First-principles data

Compound	Symmetry	System	Method	Result
In5GaAs3Sb3	P3m1	neutral In interstitial, 36-atom cell	HSE06	calculated E_gap (HOMO-LUMO) 0.000 eV
GaAl5N3P3	P3m1, #156	tellurium-for-phosphorus substitution (next to 4 Al), 1 out of 12	r²SCAN	calculated E_gap (HOMO-LUMO) 0.000 eV
RbH4VO2F4	C2/c, #15	-	HSE06	calculated E_gap (HOMO-LUMO) 3.733 eV; maximum local spin moment 1.876 μB
V8O19N	P1	-	LDA	calculated E_gap (HOMO-LUMO) 0.607 eV
MgZn3W4O16	P2, #3	nitrogen-for-oxygen substitution (site 8 of 8), 1 out of 32	LDA	calculated E_gap (HOMO-LUMO) 0.329 eV
open-framework Si (Si24)	Cmcm	Cl substituting for Si (site 1 of 3), 1 in 60	HSE06	calculated E_gap (HOMO-LUMO) 0.000 eV
SnSi6	C2/m, #12	neutral vacant silicon site (site 3 of 6), 42-atom simulation cell	PBEsol	calculated E_gap (HOMO-LUMO) 0.000 eV
Y2Se2Te	Immm, #71	phosphorus-for-tellurium substitution, 1 out of 7	evGW0@r²SCAN	calculated E_gap (HOMO-LUMO) 1.399 eV
Al5NAs3Sb	Cm	-	LDA	calculated E_gap (HOMO-LUMO) 0.000 eV
TiS2	I41/amd	Sn substituting for Ti, 1 in 8	HLE17	calculated E_gap (HOMO-LUMO) 0.000 eV
In8P5Sb3	Pm	-	HSE06	calculated E_gap (HOMO-LUMO) 0.049 eV
In2PAs	R3, #146	-	HSE06	calculated E_gap (HOMO-LUMO) 0.088 eV
Ge15Si	Cm, #8	neutral vacant silicon site, 64-atom simulation cell	GFN1-xTB (tight binding)	calculated E_gap (HOMO-LUMO) 0.000 eV
Sn5Ge2Si9	P1, #1	-	HSE06	calculated E_gap (HOMO-LUMO) 0.114 eV
InAs	-	silver-for-indium substitution, 1 out of 16	LDA	calculated E_gap (HOMO-LUMO) 0.000 eV
Cs3ReO4	Imm2	Cr substituting for Re, 1 in 4	r²SCAN+rVV10	calculated E_gap (HOMO-LUMO) 0.485 eV